Computed values

We ran r2SCAN+rVV10 on Ti$_3$Al(0001) [P6$_3$/mmc] on a ZnRh$_2$O$_4$(111) [Fd$\bar{3}$m] substrate (remark: this method failed a lab check: work of separation) and found that its interface separation energy is 5.00 J/m².

When R-3m Tl2O(0001) on C2/m As2Te3(001) is calculated with r2SCAN+rVV10, the interface separation energy is 0.32 J/m², the shortest interatomic distance across the interface is 3.25 Å and the potential step due to the interface dipole is -0.29 eV.

When TiSi$_2$(001) [Cmcm] on a CdSiAs$_2$(110) [I$\bar{4}$2d] substrate is calculated with r2SCAN+rVV10 (remark: this method failed a lab check: work of separation), the interface separation energy is 1.37 J/m².

When P-4m2 AlInAs2(100) [zincblende (110)] on R-3m Ba2NF(10-14) is calculated with r2SCAN+rVV10, the interface separation energy is 0.84 J/m², the shortest interatomic distance across the interface is 2.17 Å and the potential step due to the interface dipole is 2.65 eV.

When the B-ended aluminium diboride-type ZrB$_2$(0001)–Ba(110) interface is calculated with r2SCAN+rVV10, the work of interfacial separation per unit area is 3.21 J/m², the work of adhesion (capped at twice the metal surface energy) is 0.80 J/m², the contact angle is 0 deg and the interfacial spacing d is 2.32 Å.

We ran r2SCAN+rVV10 on LaZn(111) [Pm$\bar{3}$m] on a Sc$_2$O$_2$S(0001) [P6$_3$/mmc] substrate (remark: this method failed a lab check: work of separation) and found that its interface separation energy is 0.98 J/m².

When RuSi(110) [P2$_1$3] on a Ga$_2$AsP(100) [P$\bar{4}$m2] [zincblende (110)] substrate is calculated with r2SCAN+rVV10, the interface separation energy is 2.13 J/m², the shortest interatomic distance across the interface is 2.12 Å and the potential step due to the interface dipole is 0.46 eV.

When AlGaN$_2$(100) [Pmc2$_1$] [wurtzite (11-20)] on a Zn$_2$PN$_3$(100) [Cmc2$_1$] substrate is calculated with r2SCAN+rVV10, the interface separation energy is 4.14 J/m², the shortest interatomic distance across the interface is 1.94 Å and the potential step due to the interface dipole is 0.73 eV.

We ran r2SCAN+rVV10 on RbN$_3$(100) [I4/mcm] on a Bi$_2$Se$_3$(0001) [R$\bar{3}$m] substrate and found that its interface separation energy is 0.22 J/m², its shortest interatomic distance across the interface is 3.24 Å and its potential step due to the interface dipole is -0.13 eV.

When InSe(0001) [P6$_3$/mmc] on a KAgO(110) [I4/mmm] substrate is calculated with r2SCAN+rVV10, the interface separation energy is 0.28 J/m², the shortest interatomic distance across the interface is 3.13 Å and the potential step due to the interface dipole is 0.73 eV.

When BaGeO$_3$(001) [P2$_1$2$_1$2$_1$] on an AlInAs$_2$(001) [P$\bar{4}$m2] [zincblende (100)] substrate is calculated with r2SCAN+rVV10, the interface separation energy is 0.75 J/m², the shortest interatomic distance across the interface is 2.17 Å and the potential step due to the interface dipole is -1.75 eV.

When Ti$_2$C(111) [Fd$\bar{3}$m] on a Ti$_2$AlC(0001) [P6$_3$/mmc] substrate is calculated with r2SCAN+rVV10, the interface separation energy is 5.72 J/m², the shortest interatomic distance across the interface is 2.15 Å and the interfacial contact potential is 0.27 eV.

When the zinc blende-type BP(110)–Ag(111) interface is calculated with r2SCAN+rVV10 (remark: this method failed its lab check), the work of interfacial separation per unit area is 1.53 J/m², the work of adhesion (capped at twice the metal surface energy) is 1.53 J/m² and the contact angle is 77 deg.

When F-43m AlAs(110) on R32 Ga7Te10(01-12) is calculated with r2SCAN+rVV10, the interface separation energy is 0.62 J/m², the shortest interatomic distance across the interface is 2.43 Å and the potential step due to the interface dipole is -0.30 eV.

We ran r2SCAN+rVV10 on MoSi$_2$(001) [I4/mmm] on a CaIr$_2$P$_2$(10$\bar{1}$0) [P3$_2$21] substrate (remark: this method failed a lab check: work of separation) and found that its interface separation energy is 2.07 J/m².

We ran r2SCAN+rVV10 on Fm-3m SnTe(100) on Pbca HfO2(001) and found that its interface separation energy is 0.63 J/m², its shortest interatomic distance across the interface is 2.23 Å and its potential step due to the interface dipole is -0.43 eV.